Q: What does r2SCAN + Boltzmann transport with a constant mean free path give for Ti3Ni4 in R-3 (r2SCAN structure) (remark: this method missed its lab check)?
A: The Hall carrier density at 295 K from the absolute value of the average Hall coefficient is 2.51 ×10²² cm⁻³ and the Hall mobility at 295 K normalized to a 1 nm mean free path is 1.45 cm²/(V s).

Task: estimate the LAK on r2SCAN geometries result for an In atom (bonded to 6 O; 3.85 Å from the defect) at interstitial H (charge -1; as H on metal; nearest metals In at 1.9 Å, In at 1.9 Å, In at 2.5 Å, In at 2.8 Å and Zn at 3.3 Å) in non-crystalline In–Ga–Zn oxide with [In]:[Ga]:[Zn] = 5:1:3 (remark: such values missed their lab check, which had only other elements; a learned potential made the glass; usually not the lowest form at this charge).
Answer: ¹¹⁵In nuclear quadrupole coupling constant (C_Q) -162 MHz

Task: estimate the transition-state theory on rev-vdW-DF2//r2SCAN+rVV10 (no better than guessing on published processes) result for the initial uptake of HfCl4 after the inhibitor aniline (100 Pa; a layer with a one-molecule gap in each cell wherever it stays) on bare (100) face of TiN vs. amorphous SiO2 with 4.1 OH per nm² (precursor at 10 Pa) (remark: this method missed its lab check on sticking probabilities; first steps on ideal surfaces, not a film's selectivity; one patch of a glass that a learned potential made; the slab has a lower form; this approach missed its lab check on selectivity; uptake on TiN(100) is rough).
Answer: orders of magnitude in uptake-rate ratio, TiN(100) over SiO2, at 150 °C -4.9, orders of magnitude in uptake-rate ratio, TiN(100) over SiO2, at 250 °C -4.2 and orders of magnitude in uptake-rate ratio, TiN(100) over SiO2, at 350 °C -3.4

Q: What does r2SCAN meta-GGA give for an O vacancy (charge +1; the missing O was bonded to 1 Ga and 2 Zn; nearest metals Ga at 1.9 Å, Zn at 2.3 Å, Zn at 2.3 Å, Zn at 3.1 Å and In at 3.7 Å) in amorphous InGaZnO4 of low density (5.24 g/cm³) (remark: not checked against measurements; a learned potential made the glass; this form is never the stable one in HSE06)?
A: The root-mean-square width of the entire electron spin resonance spectrum arising from indium, gallium and hydrogen hyperfine interactions is 113.0 mT, the standard deviation of the complete electron paramagnetic resonance line shape from hyperfine coupling to all indium, gallium and hydrogen nuclei but the single largest contributor is 18.9 mT and the PR_spin (fraction of cell, ≈170 atoms) is 0.027.